DFT results

Compound & Space group & Case & Theory & Remark & Result \\
\hline
w-AlN & - & boron dopant on an aluminum site paired with a hafnium dopant on an aluminum site, charge +1, atom: B with 4 N at 1.63 to 1.69 Å, part of the defect & HSE06 ΔSCF on r2SCAN geometries & such values missed their lab check, which had only other elements & B 1s BE shift referenced to the boron-on-aluminum defect with charge 0 0.49 eV \\
Ta$_2$N & P-3m1, No. 164 & freestanding 3.92-nm-thick (0001)-oriented thin film, 24 atomic layers, both faces Ta-terminated and cut 1.26 Å above the next N layer, 300 K, current along [1-100] & RPBE on rescaled r2SCAN geometries & not checked against measurements & ballistic conductance per width G/W at -0.2 eV relative to the Fermi level 28.7 G₀/nm; ballistic conductance per width G/W at -0.1 eV relative to the Fermi level 24.8 G₀/nm; ballistic conductance per width G/W at +0.1 eV relative to the Fermi level 28.7 G₀/nm; ballistic conductance per width G/W at +0.2 eV relative to the Fermi level 29.2 G₀/nm \\
non-crystalline In–Ga–Zn oxide with [In]:[Ga]:[Zn] = 2:1:1 & - & In atom (bonded to 6 O at 2.11 to 2.43 Å), defect-free, quenched sample 8 & r2SCAN meta-GGA & such values missed their lab check, which had only other elements; a learned potential made the glass & ¹¹⁵In NQCC (C_Q) -265 MHz; quadrupolar asymmetry 0.38 \\
o-HfO$_2$ & Pca2$_1$, No. 29 & tungsten dopant on a hafnium site, charge 0, spin 1, about C1 symmetry, nucleus: Hf with 7 O at 2.04 to 2.25 Å, 3.51 Å from the atom with the most spin & HSE06 hybrid DFT & the electron may be partly the host's own & Voronoi atomic spin population ρ 0.003 electrons; d-orbital spin population in the atom's PAW sphere 0.002 electrons \\
wurtzite GaN & P6$_3$mc, No. 186 & iron dopant on a gallium site paired with a scandium dopant on a gallium site, charge 0, spin 5/2, about C1 symmetry, nucleus: N with 3 Ga at 1.94 to 1.95 Å and 1 Fe at 1.97 Å, 1.97 Å from the atom with the most spin, mean of 2 alike & HSE06 hybrid DFT & - & net p-electron spin within the atom's projector augmented-wave sphere 0.096 electrons \\
4H-SiC & - & carbon antisite on the silicon site paired with a missing silicon atom, on the hexagonal site of Si and the quasi-cubic site of Si, net spin 0 μB at charge 0 and 1 μB at charge -1, in a metastable form at charge -1 & DD-r2SCAN & the spin is unsure; may be a broken-symmetry spin state; such values missed their lab check & PL FWHM (0 K, electron capture, initial charge 0) 0.32 eV; emission FWHM at 0 K for hole capture in charge state -1 0.38 eV \\
zincblende GaP & F-43m, No. 216 & scandium dopant on a gallium site, charge 0, atom: Ga with 4 P at 2.36 Å, 5.4 Å from the defect & HSE06 ΔSCF on r2SCAN geometries & such values missed their lab check, which had only other elements; one k-point can split like atoms by about 0.3 eV & Ga 2p XPS chemical shift relative to the defect-free host 0.01 eV \\
reaction Si2Cl6* → 2 SiCl3* on Si-terminated PtSi(011) (axes b < a < c) precovered with 15.8 Si per nm² & - & 1.58 nm² cell & RPBE//rev-vdW-DF2 & the search may have missed a lower arrangement of the layer; DFT didn't follow the whole path & apparent activation energy relative to the gas-phase reactant 1.82 eV \\
Cu & Fm-3m, No. 225 & argon atoms randomly occupying copper lattice sites, 5.8 per 100 lattice sites & r2SCAN on PBEsol geometries & the lattice partly rebuilt itself on relaxing; a cell changed shape, which a film might not allow & N(E$_F$) 0.28 states/(eV atom) \\
*SiH(CH$_3$)$_3$ → *Si(CH$_3$)$_3$ + *H on Ru(0001) predosed with chlorine to 5.9 atoms nm⁻² & - & 1.02 nm² cell & r2SCAN+rVV10//rev-vdW-DF2 & the same calculation in rev-vdW-DF2 missed its lab check on clean surfaces' barriers; any barrier to entering the layer is left out & apparent activation energy relative to the gas-phase reactant -0.68 eV \\
atomic nitrogen adsorbed on the Mo(110) surface at a cyclopentadienyl precoverage of 2.3 nm⁻² & - & 1.75 nm² cell & RPBE//rev-vdW-DF2 & the same calculation in rev-vdW-DF2 missed its lab check on clean surfaces; the clean surface's cell may differ in width & E$_{ads}$ − E$_{ads}$(clean surface), positive if weaker 0.02 eV \\
glassy Zr$_2$Al$_2$O$_7$ & - & reaction Al-O + H2 → Al-H + H-O of one molecule with one Al-O bond, at one 1.73 Å bond picked as typical, with the attacked Al bonded to 4 O, and the leaving O to 2 Al and 1 Zr at angles of 117° and 130° to the bond & rev-vdW-DF2 on r2SCAN+rVV10 geometries & not checked against measurements; a learned potential made the glass; other bonds change too; the search is unsure in glasses with a metal & relative energy ΔE of the reactant complex (free gas + empty glass = 0) 1.34 eV \\
InAl7N8 & Cm & P on N's site, an ordered alloy, on the 2a site with 4 Al neighbours at a mean 1.94 Å, with chemical potentials relative to the elements of -1.29 eV for P and -0.2 eV for N & r2SCAN with HSE06 band edges & an unsure finite-size correction; not checked against measurements & energy of formation for net charge +5 with the electron chemical potential at the VBM 2.99 eV \\
bixbyite In$_2$O$_3$ & - & molybdenum dopant on an indium site paired with a silicon dopant on an indium site, charge +2, spin 1, on the In site with 6 O at a mean 2.19 Å and the In site with 6 O at a mean 2.19 Å, about C1 symmetry, nucleus: In with 6 O at 2.13 to 2.29 Å, 3.34 Å from the atom with the most spin & DD-PBE0 on HSE06 geometries & - & quadrupolar coupling constant C$_Q$ of ¹¹⁵In 114 MHz; Voronoi atomic spin population ρ 0.010 electrons \\
a single Pd adatom on monolayer MoTe2 & - & - & transition-state theory on HSE06//r2SCAN+rVV10 with r2SCAN+rVV10's prefactor & the same calculation in r2SCAN+rVV10 missed its lab check on barriers & per-path rate constant for hopping in the lowest-barrier direction at 25 °C 1e+06 s⁻¹; per-path rate constant for hopping in the lowest-barrier direction at 100 °C 2.2e+07 s⁻¹; per-path rate constant for hopping in the lowest-barrier direction at 250 °C 7.6e+08 s⁻¹; per-path rate constant for hopping in the lowest-barrier direction at 400 °C 5.4e+09 s⁻¹ \\
a shorted capacitor of polar (Pca21) Hf0.5Zr0.5O2 (111) between Ru(0001) electrodes & - & 6 cation planes thick, ordered alloy, hcp Ru strained to fit the film, abrupt single-domain model, polarization counted from cubic fluorite, with Mo in place of all the outermost cations and 1 O added for each outermost cation at its top interface, polarized toward the top interface, at the interface that the polarization points away from & r2SCAN+rVV10 & not checked against measurements; the film became distorted at an interface & interfacial separation (outermost film cations to first electrode plane) 2.90 Å; vertical buckling in the electrode's terminating layer at the interface 0.16 Å; area-normalized Bader charge of the adjacent half-electrode 1.51 e/nm²; average net Bader charge of the outermost O in the film -1.24 e; maximum height of the film's O atoms above its outermost cation plane 1.00 Å \\
CH$_3$CHCH$_2$* dissociation to CH$_3$CHCH* + H* on the RuAl(110) surface exposing both Al and Ru & - & - & r2SCAN+rVV10//rev-vdW-DF2 & not checked against measurements; the slab's lower magnetic state isn't used & energy change of the surface reaction, each species adsorbed on its own -0.32 eV \\
RhCl(PF3)2 on Rh(111) with 7.6 preadsorbed CO per nm² & - & cell cross-section 1.57 nm^2 & rev-vdW-DF2 & this method missed its lab check on clean surfaces; it may split as it lands & E$_{ads}$ − E$_{ads}$(clean surface), positive if weaker 0.76 eV \\
Ba-doped polar orthorhombic HfO$_2$ (Pca2₁) with Ba on 6.25% of cation sites and charge-compensating vacancies on 3.12% of O sites & - & clamped to the polar phase's (001) plane at 0% biaxial strain, in its own lowest orientation, one quasi-random Hf30Ba2O62 cell & DFT (PBEsol) & not checked against measurements & energy difference from the polar Pca2_1 film, E − E$_{film}$(Pca2_1) 0.0 meV per formula unit \\
clean amorphous Al$_2$O$_3$ surface & - & surface Al atom (bonded to 4 O; 2.4 Å below the adsorbate-free surface's top heavy atom) beside reacted ZrCl4 (split into Cl3Zr (on Al and O) and Cl (on Al)), coverage 0.90 per nm² & HSE06 ΔSCF on r2SCAN+rVV10 geometries & its lab check passed, but had no case like this; one small patch, and a learned potential made the glass; its calibration, in a metal, may not carry over; other products may be lower & Al 2p3/2 binding energy (referenced to the vacuum level of the adsorbate-free surface, calibrated to one measured line) 80.41 eV \\
In-Ga-O in the amorphous phase (In:Ga at. ratio 1:2) & - & O atom (bonded to 2 In and 1 Ga; 2.83 Å from the defect) at interstitial H (charge -1; as H on metal; nearest metals Ga at 1.6 Å, Ga at 2.0 Å, Ga at 2.9 Å, Ga at 3.0 Å and In at 3.1 Å) & HSE06 on r2SCAN geometries & such values missed their lab check; a learned potential made the glass; usually not the lowest form at this charge & oxygen-17 quadrupolar coupling C_Q 5.54 MHz \\
amorphous In-Ga-Zn oxide (In:Ga:Zn = 5:1:3) & - & In atom (bonded to 5 O; 3.79 Å from the defect) at interstitial H (charge +1; as a hydroxyl; nearest metals Ga at 2.5 Å, In at 2.6 Å, In at 2.6 Å, In at 2.9 Å and In at 3.1 Å) & r2SCAN meta-GGA & such values missed their lab check, which had only other elements; a learned potential made the glass & ¹¹⁵In NQCC (C_Q) 324 MHz; quadrupolar asymmetry 0.89 \\
otherwise clean GaAs(110) surface & - & reaction Cl* + H* → HCl(g) (recombinative desorption) at two bonded surface atoms (Ga-Cl and As-H), 1.35 nm² cell & HSE06-D3(BJ)//r2SCAN+rVV10 & not checked against measurements & ΔE$_{rxn}$ (separated products) 1.35 eV; ΔE$_r$ to the adsorbed product state, prior to desorption 0.99 eV; desorption energy of the gaseous product 0.36 eV \\
argutite (GeO$_2$) & - & nitrogen dopant on an oxygen site paired with interstitial hydrogen, charge 0, Cs symmetry, local vibrational mode: the 2nd highest of 3, a bend or wag of H across its bond to N & r2SCAN meta-GGA & - & change in harmonic wavenumber upon deuteration at the defect's H site -360.3 cm⁻¹; ν(H)/ν(D) (harmonic, H → D at the defect) 1.363; isotopic shift in harmonic frequency on replacing the defect's ¹⁴N with ¹⁵N -1.4 cm⁻¹ \\
reaction TaHCp2(NH)* + H* → TaCp2(NH)* + H2* on N-terminated ε-TaN(10-11) & - & - & harmonic transition-state theory on RPBE//rev-vdW-DF2 & the barrier may be far too high, as the path may not begin at the reactant's lowest pose; the path's real top is probably higher; probably too high; only an estimate, as no saddle converged; a reactant or product has no intact minimum & log10(k$_f$/s⁻¹) at 200 °C, per site at unit coverages 1.2; log10(k$_f$/s⁻¹) at 300 °C, per site at unit coverages 3.9; log10(k$_f$/s⁻¹) at 400 °C, per site at unit coverages 5.8 \\
CdTe:As (F-43m, N_As = 2.3×10²⁰ cm⁻³, 1.56% of Te sites) & - & periodic array of neutral dopants, at the undoped r2SCAN+rVV10 lattice, no spin-orbit coupling & TASK on r2SCAN geometries & not checked against measurements & doping-induced valence band edge shift (aligned at the host cores) 0.060 eV; unfolded spectral weight of the valence band maximum 90 %; percentage contribution of arsenic to the valence band maximum (VBM) 5.2 %; ΔE$_C$ on doping (host-core aligned) 0.010 eV; Bloch spectral weight of the CB edge 100 %; As character of the CBM 0.7 % \\
ZrHfO$_4$ & Pc, No. 7 & sulfur dopant on an oxygen site, on the O site with 2 Hf + 1 Zr neighbours at a mean 2.11 Å, net spin 0 μB at charge +2 and 1 μB at charge +1, in a metastable form at charge +1 & DD-r2SCAN + one-dimensional multiphonon theory with HSE06 coupling & a lower electronic state was found; one charge is never the lowest (negative U); the carrier changes its orbital on the way; one vibration describes it poorly; the host also self-traps holes; such values missed their lab check badly, and real capture can be far faster & direct multiphonon-emission cross section for valence-band hole capture at 300 K, q = +1 1.1e-16 cm² \\
ligand-transfer intermediate in the gas-phase reaction Ti(CH$_3$)$_2$Br$_2$ + Al(CH$_3$)$_3$ → Ti(CH$_3$)$_3$Br + Al(CH$_3$)$_2$Br & - & singlet, with both the old and the new bonds & ωB97M-V//ωB97X-D3(BJ) & not checked against measurements & ΔH_298 with respect to the isolated reactants -29.5 kJ mol⁻¹ \\
monoclinic HfO$_2$(010) sandwiched between TiN(001) electrodes with an excess of 3.7 O atoms/nm² & - & added Si atom (bonded to 4 O at 1.61 to 1.69 Å; 3.6 Å into the monoclinic HfO2(010) from the electrode's outer plane) at Si on Hf's site (3.6 Å into the monoclinic HfO2(010) from the electrode's outer plane) in a stack & r2SCAN meta-GGA & one small model of the interface; includes a wider rearrangement of the stack & net atomic charge of Si from Bader analysis of the ground state 3.31 e; number of extra electrons on the core-ionised atom in bands within approximately 1 eV of the Fermi level 0.01 \\
interstitial hydrogen near the SiO$_2$-on-Si$_{0.75}$Ge$_{0.25}$(110) interface, Si$_{0.75}$Ge$_{0.25}$ strained to Si & - & 9.4 Å into the Si0.75Ge0.25 from interface 2, bonded to 1 Ge + 1 Si at charge +1, bonded to 1 Si at charge -1 & HISS & one site in one model; a metastable level in HSE06; includes a wider rearrangement of the stack; its depth differs with its charge; the same calculation in HSE06 missed its lab check & (0/-1) charge transition level above the VBM of Si$_{0.75}$Ge$_{0.25}$ 0.58 eV \\
amorphous Ni$_{50}$Ta$_{50}$ with one Ta atom replaced by Bi & - & mean over sites & PBEsol on r2SCAN geometries & not checked against measurements; a learned potential made the glass; only 2 sites gave a value; sites were chosen for an easy hop of the host's atom & impurity–vacancy binding energy with a neighboring V_Ta (positive values mean attraction) 1.01 eV \\
non-crystalline Ta$_{72}$Al$_{18}$C$_{10}$ & - & melt-quenched & DFT (PBEsol) & a learned potential made the glass & mass density 13.9 g/cm3 \\